DFT results

Within PBEsol+DMFT at 600 K with a fixed double counting, Ti3GaAl2 [P4/mmm] (double counting: fixed, bands: pbesol, kelvin: 600) is found to have a minimum of the magnetic-ion character at the VBM and at the CBM (DMFT, 0 if gapless or if the gap is set by a wide band) of 0.00 %.
ZnCo [#123] was studied in DFT (r2SCAN), where its formation energy per atom equals 0.01 eV per atom.
GaFe3Zr2 [#194] was studied in PBEsol+DMFT at 600 K with a fixed double counting, where its minimum of the magnetic-ion character at the VBM and at the CBM (DMFT, 0 if gapless or if the gap is set by a wide band) equals 0.00 % and its DMFT lasting moment m averaged over the Fe sites equals 1.14 μ_B.
Within GW (G0W0@HSE06), ZnMg2As2 [#156] is found to have a calculated E_gap of 1.52 eV.
The (2-1-11) surface of Rh7Pt2 [P-31m] was studied in DFT (r2SCAN), where its work function equals 5.29 eV.
Within DFT (r2SCAN), LaSi [Cmcm] (remark: the magnetic order is undecided) is found to have a maximum local magnetic moment of 0.07 μ_B, a saturation magnetisation μ_0M_s of 0.03 T and a Fermi-level spin polarization magnitude of 19 %.
Within DFT (r2SCAN), LiP [#14] is found to have a bulk modulus of 43 GPa.
VY3O6 [#36] was studied in r²SCAN+U (remark: the magnetic order is undecided), where its net magnetic moment μ equals 0.20 Bohr magnetons per atom.